Simulation summary

When RbNdP4O12 (rubidium neodymium tetraphosphate) [C2/c, #15] is calculated with DFT (r2SCAN), the hole effective mass mh* at 4° from [001] is 4.3 m0, the m* of holes at 4° from the normal to (100) is 38 m0 and the hole effective mass along b is 43 m0. When La2MgAg4Al3 [P-4m2, #115] is calculated with DFT (r2SCAN), the number of 3p electrons per aluminum atom in filled states is 2.6 and the band center ε_3p − EF of occupied Al states is -2.09 eV. We ran r2SCAN shifted to the HSE06 gap on CaBiPuO6 [P-31c, #163] and found that its zero-frequency electronic refractive index is 2.34, its electronic contribution to the dielectric constant is 5.48, its 589 nm refractive index is 2.54, its optical birefringence (λ → ∞) is 0.327, its birefringence value (Δn) at λ = 589 nm is 0.453 and its photon energy at which the direct absorption coefficient reaches 1 μm⁻¹ is 2.71 eV. When CsLiNd2Se4 [Cmcm, #63] is calculated with r2SCAN+rVV10, the c-axis hole mass mh,c is 0.71 m0, the hole effective mass along the a axis is 1.8 m0 and the hole effective mass along b is 4.0 m0. We ran DFT (r2SCAN) on HgCd5O6 [C2/m] and found that its mercury 5d density of states at the Fermi energy per eV per mercury atom is 0.045, its cadmium 4d density of states at the Fermi energy per eV per cadmium atom is 0.009 and its oxygen 2p density of states at the Fermi energy per eV per oxygen atom is 0.075. When YInBi2 [P4/mmm, #123] is calculated with r2SCAN+rVV10, the nearest-neighbour In–Bi distance is 3.32 angstrom and the nearest-neighbour Y–Bi distance is 3.32 angstrom. When Ca3Pd2Ag7 [R-3m, #166] is calculated with DFT (r2SCAN), the average Bader volume of Ca is 15.1 Å3, the average Bader volume of Pd is 21.4 Å3 and the average Bader volume of Ag is 22.6 Å3. When V5Si [Cmmm, #65] is calculated with DFT (r2SCAN), the V–V nearest-neighbor distance is 2.51 angstrom and the nearest-neighbour V–Si distance is 2.59 angstrom. When Fr2NaAcBr6 [Fm-3m, #225] is calculated with r2SCAN with spin–orbit coupling, the spin-orbit-induced spin splitting in the valence band is 0.00 meV, the valence-band linear Rashba/Dresselhaus spin-splitting coefficient is 0.00 eV Å, the spin-splitting energy ΔE (CB) is 0.00 meV and the coefficient α of the linear-in-k spin splitting in the conduction band is 0.00 eV Å. We ran DFT (r2SCAN) on Sr3Ni2Ga3 [C2/m, #12] (remark: metallic, and in good metals electrons carry most of the heat) and found that its ratio of bulk to shear moduli (K/G) is 1.75, its longitudinal acoustic velocity is 3.82 km s⁻¹, its vt is 2.17 km s⁻¹, its mean sound speed is 2.42 km s⁻¹, its characteristic Debye temperature Θ is 248 K and its minimal lattice thermal conductivity (k_min) is 0.54 W/(m K). We ran DFT (r2SCAN) on Sc4GaSnN2 [P-6m2, #187] and found that its real dielectric function ε1(633 nm) is -1.1 and its optical dielectric constant (imaginary part, 633 nm) is 14. When KPbCu2Br6 [P1] is calculated with r2SCAN+rVV10, the V/N is 26.6 A^3/atom. When Mg3Pt2Au [P4/mmm, #123] is calculated with DFT (r2SCAN) (remark: metallic, and in good metals electrons carry most of the heat), the electronic contribution to the thermal conductivity at 300 K (Wiedemann–Franz law) is 140 W/(m K), the ratio of bulk to shear moduli (K/G) is 2.36, the longitudinal acoustic velocity is 4.04 km s⁻¹, the vt is 2.10 km s⁻¹, the mean sound speed is 2.35 km s⁻¹, the characteristic Debye temperature Θ is 277 K and the minimal lattice thermal conductivity (k_min) is 0.72 W/(m K). We ran DFT (r2SCAN) on ZnIn2GaSn2 [Ibam, #72] and found that its interband contribution to ε2 at 0.5 eV is 110, its interband contribution to ε2 at 0.75 eV is 63, its interband contribution to ε2 at 1 eV is 49, its interband contribution to ε2 at 1.25 eV is 40, its interband contribution to ε2 at 1.5 eV is 50 and its interband contribution to ε2 at 2 eV is 37. When Y6SnAs2Te3 [C2/m] is calculated with r2SCAN+rVV10, the Drude plasma energy ħΩ_p is 3.51 eV, the √⟨v_F²⟩ is 6.23 ×10⁵ m/s, the ρ0 × λ is 26.3 ×10⁻¹⁶ Ω m², the ħω_p,min is 2.94 eV, the maximum plasma frequency is 3.82 eV and the ρλ product along the best axis is 21.6 ×10⁻¹⁶ Ω m². We ran DFT (r2SCAN) on Zr4NbC4 [I4/m, #87] and found that its absorption cross section per particle volume (C_abs/V) for a small sphere immersed in water, 400 to 700 nm is 15 μm²/μm³ and its absorption cross section per particle volume (C_abs/V) for a small sphere immersed in water, 700 to 1350 nm is 7.3 μm²/μm³. When ZnRu(NH3)4(NO)(OH)Cl4 [Cmc2_1, #36] is calculated with r2SCAN+rVV10, the energy offset between the first and second valence bands is 0.00 eV. We ran DFT (r2SCAN) on Hf2NbCo2 [Immm, #71] and found that its unscreened Drude ħω_p is 3.92 eV, its minimum principal-axis bare plasma energy ħω_p,min is 3.46 eV, its position of the lowest plasmon resonance is 18.07 eV, its plasmonic quality factor −ε1/ε2 at 633 nm is 0.12, its fraction of incident sunlight absorbed by an opaque specimen is 37 % and its light transmittance τv of a 10 nm layer is 16 %. We ran DFT (r2SCAN) on Ti5TaRh2 [I4/mmm, #139] and found that its Drude plasma energy ħΩ_p is 3.52 eV, its √⟨v_F²⟩ is 3.06 ×10⁵ m/s, its ρ0 × λ is 13.9 ×10⁻¹⁶ Ω m², its ħω_p,min is 3.21 eV, its maximum plasma frequency is 4.05 eV and its ρλ product along the best axis is 10.1 ×10⁻¹⁶ Ω m². We ran DFT (r2SCAN) on Ni3VTe4 [P-43m, #215] and found that its nickel 3d density of states at the Fermi energy per eV per nickel atom is 0.68, its vanadium 3d density of states at the Fermi energy per eV per vanadium atom is 0.36, its tellurium 5s density of states at the Fermi energy per eV per tellurium atom is 0.006 and its tellurium 5p density of states at the Fermi energy per eV per tellurium atom is 0.35. When La2Pd4AuAs3 [P-4m2, #115] is calculated with DFT (r2SCAN), the (ρλ)_max (worst transport axis) is 42.1 ×10⁻¹⁶ Ω m². When RuRh2Pd [R-3m, #166] is calculated with DFT (r2SCAN), the V/N is 13.9 A^3/atom. We ran r2SCAN+U on MgV3(P2O7)2 [P2_1/c, #14] and found that its average electron effective mass is 0.58 m0. We ran r2SCAN+rVV10 shifted to the HSE06 gap on ordered NbTe0.5S1.5 [Pm, #6] and found that its zero-frequency electronic refractive index is 4.93, its electronic contribution to the dielectric constant is 24.3, its 589 nm refractive index is 3.03, its optical birefringence (λ → ∞) is 2.553, its birefringence value (Δn) at λ = 589 nm is 0.530 and its photon energy at which the direct absorption coefficient reaches 1 μm⁻¹ is 0.60 eV.